First-principles data

We ran DD-r²SCANH on tetragonal F2I2MgRb2 in I4/mmm and found that its calculated minimum direct band gap is 6.049 eV.
We ran DFT-PBEsol on orthorhombic Mg4NiRhRu2Sb4 in I222 and found that its electronic DOS in a window of about ±0.4 eV centered on the Fermi energy is 0.543 states/eV per atom.
When trigonal Cd3Hg3SSe5 in P3m1 is calculated with mTASK, the hole effective mass mh* harmonically averaged over directions is 0.215 m₀.
When monoclinic AuKPSe3 in C2/m (under uniaxial strain of -1.2% in the [100] direction) is calculated with MACE-MPA-0 (machine-learned potential), the atomic volume is 28 A^3/atom.
We ran ωB97X on Ag2SiS3 in P21/c (+2% uniaxial strain along [010]) and found that its calculated minimum direct band gap is 7.453 eV.
When NaCuCdS2 in P3m1 is calculated with r²SCAN+rVV10, the calculated minimum direct band gap is 0.457 eV.
When Al4AsSb3 in Pc is calculated with DFT-PBEsol, the atomic volume is 28 A^3/atom.
When rhombohedral AlIn6P5Sb2 in R3m (+1.2% (0001) biaxial strain) is calculated with DFT-PBEsol, the atomic volume is 28 A^3/atom.
When monoclinic Ca2O6RuY in C2/m is calculated with DFT-PBEsol (remark: not the ground state), the net spin moment is 0.3 Bohr magnetons per atom.
We ran DFT-r2SCAN on hexagonal Co6Si4Zr in P-6m2 and found that its electronic DOS in a window of about ±0.4 eV centered on the Fermi energy is 0.594 states/eV per atom.
When trigonal Al2HfMgO6 in P-3m1 is calculated with r²SCAN+D3(BJ), the theoretical density is 5.337 g/cc, the mean distance to the closest neighbouring atom is 1.874 Å, the cell parameter a is 3.102 Å, the c-axis length is 13.17 Å and the mean bond length between the Hf site and its 6 nearest neighbours is 2.049 Å.
We ran HSE06+D3 on orthorhombic CTe2 in Pnma and found that its calculated minimum direct band gap is 1.846 eV.
When monoclinic GeO5PbTi in C2/c is calculated with DFT-PBEsol, the calculated bandgap energy is 1.9 eV.
We ran EAM (force field) on monoclinic CoCu6 in C2/m and found that its G_VRH is 51.43 GPa, its polycrystalline Young's modulus (Hill) is 136.7 GPa, its VRH Poisson's ratio is 0.329, its speed of sound (longitudinal, polycrystalline) is 4.760 km/s, its transverse wave speed cT in a polycrystalline solid is 2.404 km/s and its θD from the mean sound velocity is 353.1 K.
We ran DFT-PBEsol on tetragonal Mo2P in I4/mcm and found that its elastic constant C33 is 240.2 GPa, its elastic constant C44 is 74.19 GPa, its VRH Poisson's ratio is 0.358, its speed of sound (longitudinal, polycrystalline) is 6.381 km/s, its transverse wave speed cT in a polycrystalline solid is 3.002 km/s and its θD from the mean sound velocity is 419.4 K.
We ran AM05 on H-type La2O7Si2 (under uniaxial strain of +0.75% in the [010] direction) and found that its calculated bandgap energy is 4.7 eV.
We ran DFT-HSE06 on orthorhombic Cu2S2Se2SiZn in Fmm2 (under an applied pressure of 4 GPa) and found that its calculated bandgap energy is 2.2 eV.
We ran DFT-r2SCAN on orthorhombic MgNi5 in Cmmm (remark: doubtful) and found that its atomic volume is 11 A^3/atom.
When orthorhombic As2La4PSb in Cmmm (-2.25% (001) biaxial strain) is calculated with CHGNet 0.3.0 (machine-learned potential), the atomic volume is 29 A^3/atom.
When zinc-blende MgTe is calculated with DFT-r2SCAN, the theoretical density is 3.733 g/cc, the mean distance to the closest neighbouring atom is 2.800 Å, the cell parameter a is 6.466 Å and the mean bond length between the Mg site and its 4 nearest neighbours is 2.800 Å. In experiments on it, a = 6.42 Å (zincblende). In experiments on MgTe (wurtzite, P63mc), the density is 3.85 g/cm³.
When rhombohedral Fe6PbSi in R-3m is calculated with BEEF-vdW, the net spin moment is 1.4 Bohr magnetons per atom.
We ran DFT-PBEsol on GeSiO4 in Cmmm and found that its static dielectric constant κ is 12.
We ran WC on GaAlPSb in P-4m2 and found that its ΔEf is -0.2 eV atom⁻¹.
When Pt7Ni in Fm-3m (-3% uniaxial strain along [111]) is calculated with DFT (LDA), the net spin moment is 0.2 Bohr magnetons per atom.
When C18H12 in C2/c (at 0.5 GPa) is calculated with SCC-DFTB+LJ (tight binding) (remark: doubtful), the conduction-band effective mass is 7.44 m₀.
We ran rMS-RPBEl on orthorhombic Al5SnSr4 in Amm2 and found that its calculated bandgap energy is 0.0 eV.
We ran DFT-PBEsol on hexagonal As2FeY6 in P-62m and found that its theoretical density is 5.810 g/cc, its mean distance to the closest neighbouring atom is 2.926 Å, its cell parameter a is 7.809 Å, its c-axis length is 4.000 Å and its mean bond length between the As site and its 9 nearest neighbours is 3.072 Å.
When trigonal N2Sc3Sn2Ti in P3m1 (+0.8% (0001) biaxial strain) is calculated with DFT-HSE06, the electronic DOS in a window of about ±0.2 eV centered on the Fermi energy is 0.320 states/eV per atom, the strain-induced change in total energy is 1.890 meV atom⁻¹ and the mean in-plane stress σ∥ (positive = tensile) is 2.300 GPa.
When Sn2Zn5Se2Te5 in R3m is calculated with PET-OMat-S (machine-learned potential) (remark: without LO-TO splitting), the highest Γ-point phonon frequency is 179 cm-1.
When orthorhombic NiOsPtRh in Pmmm (+1.2% (010) biaxial strain) is calculated with DFT-PBEsol, the electronic DOS in a window of about ±0.2 eV centered on the Fermi energy is 1.497 states/eV per atom, the mean carrier speed at the Fermi energy is 2.966 10⁵ m/s, the strain-induced change in total energy is 5.534 meV atom⁻¹ and the mean in-plane stress σ∥ (positive = tensile) is 5.343 GPa.
When tetragonal BaO12Sn4SrTi2 in I4mm (+2% (001) biaxial strain) is calculated with DFT-HSE06, the calculated minimum direct band gap is 3.128 eV.
We ran DFT-r2SCAN on BaSrNH in Cm (+1% biaxial strain in the (010) plane) and found that its atomic volume is 22 A^3/atom.